First-principles data

formula	case	method	V IAO atomic charge [e]	intrinsic atomic orbital charge on the acetylacetonate ligand [e]	IAO charge on the oxo ligand [e]	IAO group charge averaged over the water ligands [e]	charge of the most positive hydrogen atom in the intrinsic atomic orbital basis [e]	V spin population
aqueous [VO(C5H7O2)(H2O)3]⁺ ion	distorted octahedral, doublet, ligand bound by 2 carbonyl O; ligand, in any protonation state: acetylacetonate	ωB97M-V/SMD//B3LYP-D4 with no outer waters	1.42	-0.36	-0.52	0.16	0.446	1.13